| formula | space group | system | method | remark | result |
|---|---|---|---|---|---|
| tetragonal ZrSiO4 | I41/amd, #141 | P_Si center, charge -1, Cs symmetry, atom: the defect's P, with 3 O and 1 Si as neighbours | PBEsol at r2SCAN's lattice | - | highest single-atom vibrational wavenumber with all other atoms frozen 703 cm-1 |
| the aqueous oxidation of the Ge-H bond of GeH2(GeH3)-H (a cluster model of germanium) by H2SO5 | - | 3 further explicit waters, etchant at 1 mol/L, its parts already together, one-step oxidation | PBE0-D3(BJ)/SMD//B3LYP-D4 | this method missed its lab check | G_rel of the reactant complex (RC) at 25 °C, with the infinitely separated reactants set to zero 25.0 kJ mol⁻¹; Gibbs energy of the transition state relative to the separated reactants (Ge-O forms, H-O forms, Ge-H breaks, O-O breaks and H transfer, 25 °C) 90.7 kJ mol⁻¹; product-complex free energy at 25 °C, referenced to the free reactants -366.8 kJ mol⁻¹ |
| amorphous ZrO2 on amorphous Al2O3 | - | O atom (bonded to 3 Al at 1.73 to 1.87 Å; 2.7 Å from the defect's centre; 5.7 Å into the amorphous Al2O3 from the interface) at an O vacancy (charge 0; 4.2 Å into the amorphous Al2O3 from the interface) in a stack | PBEsol ΔSCF on HSE06 geometries | atoms' shifts narrowly missed their lab check; one small model of the interface; includes this model's interface dipole | ΔE_B(O 1s) referenced to the average line position inside the a-ZrO2 layer without the defect 0.66 eV; O 1s initial-state shift with respect to the average binding energy in the interior of the amorphous ZrO2 without the defect -0.50 eV; final-state shift ΔE_FS(O 1s) vs. the mean line inside a-ZrO2 without the defect 1.16 eV |
| oxygen vacancy with incorporated hydrogen near the interface between amorphous La2O3 and the amorphous HfO2 beneath it | - | 0.5 Å into the amorphous HfO2 from interface 1 | DFT (r2SCAN) | one site in one model; a lower structure may be missing; the passivant doesn't stay bonded at the defect; includes a wider rearrangement of the stack; not checked against measurements | ΔE_pass relative to H2 molecules, E_F at mid-gap of a-La2O3 (negative = exothermic) -0.39 eV |
| In-Ga-Zn oxide (amorphous, 3:1:2 metal atomic ratio) | - | O atom (neighbours Zn at 1.95 Å (which has 4 O), Zn at 2.14 Å (4 O), In at 2.16 Å (5 O), In at 2.25 Å (5 O); 2.63 Å from the defect) at an O vacancy (charge 0; the missing O was bonded to 1 In and 3 Zn; nearest metals In at 1.7 Å, Zn at 2.0 Å, Zn at 2.3 Å, Zn at 2.5 Å and Zn at 3.4 Å), 1 eV broadening, energy scale calibrated to ZnO's measured peak | r2SCAN with a full core hole | such values missed their lab check; a learned potential made the glass; it may ionize in a larger cell | X-ray absorption onset E_onset at the O K edge (0.25 Mb criterion) 531.03 eV; centroid energy of the O K-edge absorption spectrum between 528 and 548 eV 538.37 eV; 1st peak energy in O K-XANES (of 3 peaks) 533.5 eV; hν at the 2nd of 3 O K-edge absorption maxima 535.7 eV; O K-edge XANES peak position (peak 3 of 3) 538.8 eV |
| HfSiO4 | I41/amd | Ru migration by the interstitial mechanism, path: the lowest for long-range travel along one line, charge +2 | hybrid DFT (HSE06) | a change of spin could lower the barrier; not checked against measurements | diffusion barrier 2.21 eV; activation volume for migration (positive when the barrier increases with pressure) 7.1 Å³ |
| ruthenium interstitial in amorphous ZrSiO4 | - | charge +2, Fermi level at mid-gap, mean over cells' lowest sites | r2SCAN+rVV10 on r2SCAN geometries | not checked against measurements; a learned potential made the glass | insertion energy relative to bulk Ru 2.61 eV; dissolution energy with respect to a free Ru atom -4.06 eV |
| nitrogen-containing SiO2 on the ±(0001) surfaces of 4H-SiC | - | N atom (bonded to 1 H at 1.03 Å and 3 Si at 1.86 to 1.96 Å; bonded to the added H; 1.2 Å into the amorphous SiO2 from the interface at the Si face (0001) of 4H-SiC) at interstitial H (charge +1; 1.4 Å into the amorphous SiO2 from the interface at the Si face (0001) of 4H-SiC) in a stack | PBEsol ΔSCF on HSE06 geometries | atoms' shifts narrowly missed their lab check; one small model of the interface | N 1s XPS peak position in binding energy (4H-SiC VBM at zero, calibrated to one measured peak) 399.35 eV |
| 2H-WSe2 | P63/mmc | N on Se's site next to Re on W's site, 2H polytype, at the measured lattice, charge 0, Cs symmetry | DFT (PBEsol) | - | ⟨d(N–W)⟩ over 2 W neighbors of the defect N 2.012 Å |
| SiO2 on (001)-oriented Si0.75Ge0.25 strained to match the silicon lattice | - | Ge atom (bonded to 3 Si at 2.42 to 2.59 Å and 1 Ge at 2.43 Å; 3.6 Å from the defect's centre; 6.5 Å into the Si0.75Ge0.25 from the other interface) at a Si vacancy (charge -1; spin moment 1 μB; 8.9 Å into the Si0.75Ge0.25 from the interface) in a stack | hybrid DFT (HSE06) | one small model of the interface; the alloy is an ordered stand-in | ground-state intrinsic atomic orbital (IAO) charge on the germanium atom -0.12 e |
| hexagonal La2O3 | P-3m1 | Y on La's site next to a vacancy of O, charge -1, spin 1/2, on the O site with 6 La at a mean 2.73 Å, about C1 symmetry, nucleus: La with 7 O at 2.31 to 2.76 Å, 3.96 Å from the atom with the most spin | PBEsol on HSE06 geometries | this charge is never the stable one; the defect's images may have set the spin's place | atomic spin population (Voronoi partitioning) 0.008 electrons |
| hydroxylated (-111) surface of monoclinic HfO2 with 2.3 terminal and 2.3 bridging OH groups per nm² | - | C atom (in C2H6Al; bonded to 3 H and Al, and to Hf of the surface) of the adsorbed product of the step O-H* + AlMe3 → O-AlMe2* + CH4, coverage 0.76 per nm² | PBEsol ΔSCF on r2SCAN+rVV10 geometries | not checked against measurements; the product may have lower forms | ΔBE(C 1s) vs. C bonded to 3 H and Al in AlMe3(g) -0.83 eV |
| amorphous InGaZnO4 surface model (OH coverage = 6.9 nm⁻²) | - | band of the bend of OH bonded to In and Zn (the higher in wavenumber of 2 such; one mode per cell) at the reacting site before the step O-H* + O-SiH2(NEt2)* → (O)2SiH2* + HNEt2 (earlier: SiH2(NEt2)2 binds at O-H and loses NEt2 as HNEt2), 1.2 nm² cell | rev-vdW-DF2 | not checked against measurements; one small patch, and a learned potential made the glass | surface-normal component of the infrared intensity per cell 0.8 km/mol |
| Ge(111) capped by a monolayer of H, one on each topmost Ge | - | etch step (*Ge)3Ge(CH3) + HCl(g) → (*Ge)2GeCl(CH3) + *GeH (HCl breaking the Ge-Ge back bond), 1.25 nm² cell | r2SCAN+rVV10 | not checked against measurements | initial-state adsorption energy E_ads (negative values indicate binding) -0.15 eV; energy of reaction, separated reactants to product 0.44 eV |
| orthorhombic Ni2Si | Pnma, #62 | dissolved Ge, rich limits set by the pure elements or spontaneous vacancies, ignoring other compounds | RPBE on r2SCAN geometries | not checked against measurements | Ni-rich equilibrium activation enthalpy of interstitial diffusion, with its most stable site as the zero of energy 5.58 eV; Si-rich equilibrium activation enthalpy of interstitial diffusion, with its most stable site as the zero of energy 4.03 eV |
| Fe_5/MgO(100) (clean surface) | - | unreacted with the surface | rev-vdW-DF2 | the same calculation in r2SCAN+rVV10 missed its lab check; the flat form isn't level | flat-lying to heaped or upright conversion energy -1.57 eV |
| gas-phase dissociative ionization e⁻ + PMe2(SiMe3) → PMe(SiMe3)⁺ (rearranged) + CH3 + 2 e⁻ | - | - | B2GP-PLYP-D3(BJ)//ωB97X-D3(BJ) | not checked against measurements | minimum energy thermochemically required for the reaction at 0 K 9.97 eV |
| amorphous In-Zn oxide (In:Zn = 1:2) | - | O atom (bonded to 2 In and 2 Zn at 1.91 to 2.46 Å), defect-free, quenched sample 4 | DFT (r2SCAN) | such values missed their lab check; a learned potential made the glass | C_Q (e²qQ/h) of ¹⁷O 3.82 MHz; quadrupole asymmetry parameter η 0.09 |
| H/Ru(0001) (1 ML, fcc hollow) | - | intact adsorbed BH3, coverage 0.99 per nm² | r2SCAN on r2SCAN+rVV10 geometries | a bond of the surface opens | surface work function in the presence of the adsorbate 4.75 eV |
| Ag | Fm-3m | Sn migration by the vacancy mechanism, path: the lowest for long-range travel, on Ag's site, paired with a vacancy of Ag | DFT (PBEsol) | a rival form or path lies close; this method missed its lab check | lowest eigenvalue of the saddle-point elastic dipole tensor relative to the orientation-averaged ground state (positive for lattice expansion) -0.2 eV; ΔP_2 (ΔP_1 ≤ ΔP_2 ≤ ΔP_3), principal values of the saddle-point elastic dipole minus the orientation-averaged ground-state dipole, positive = expansive 0.7 eV; max. principal value of the migration dipole tensor, transition state minus orientational average of the ground state (> 0 for expansion) 6.1 eV |
| second transition state in the aqueous oxidation of the Ge-Ge bond of Ge(OH)2-Ge on an edge of a ten-atom cage cut from germanium and capped with H, as on a (100) face (a cluster model of germanium) by HO2⁻ | - | 3 further explicit waters, etchant at 1 mol/L, multistep oxidation; at this point: Ge-O forms, Ge-Ge breaks, O-O breaks and H transfer | B3LYP-D4/C-PCM | - | Ge-Ge bond distance (bond to the leaving group) 2.622 Å; unsigned wavenumber of the imaginary mode 493 cm-1 |
| bare rutile GeO2(110) | - | ordered monolayer of the amine C4H11N (R-NH2 → RNH2*, R = butyl), 4.2 molecules per nm², 3 per cell | BEEF-vdW on rev-vdW-DF2 geometries | this kind of calculation missed its lab check; sensitive to the slab's thickness; such changes were mostly too negative; not every molecule is bonded to the surface | Φ_coated − Φ_uncoated (step in E_vac at zero band bending) -2.88 eV |
| a-GaZnO (Ga:Zn = 1:1) | - | O atom (bonded to 2 Ga and 2 Zn; 3.80 Å from the defect) at an O vacancy (charge +2; the missing O was bonded to 1 Ga and 2 Zn; nearest metals Zn at 1.9 Å, Ga at 2.4 Å, Zn at 2.4 Å, Ga at 2.7 Å and Zn at 2.8 Å) | DFT (r2SCAN) | not checked against measurements; a learned potential made the glass; without the cell's charged background, about 0.2 eV higher per unit of positive charge; with the core hole its sign may differ | ΔE_B(O 1s, initial state) with respect to the pristine-film O average 0.89 eV; change in the atom's initial-state O 1s binding energy on introducing the defect 0.54 eV |
| a-InGaO (In:Ga = 2:1) | - | In atom (bonded to 6 O at 2.13 to 2.25 Å) (the higher in coupling of 2 such), defect-free, quenched sample 4 | DFT (r2SCAN) | such values missed their lab check, which had only other elements; a learned potential made the glass; the sign means little, as η is near 1 | QCC C_Q for In-115 60 MHz; quadrupole asymmetry parameter η 0.96 |